Calculated properties

crystal  system  functional  Cl-Si bond length in the transition state (breaking bond) [Å]  magnitude of the imaginary vibrational wavenumber at the saddle point, slab kept rigid [cm^-1]  net QTAIM charge on the adsorbate in the transition state [e]  ZPE(TS) − ZPE(reactant state) [eV]
the reaction SiCl4* → SiCl3* + Cl* on Si-terminated NbSi2(10-12) precovered with 3.9 CH3O per nm²  1.53 nm² cell  rev-vdW-DF2  2.11  80  -0.36  -0.02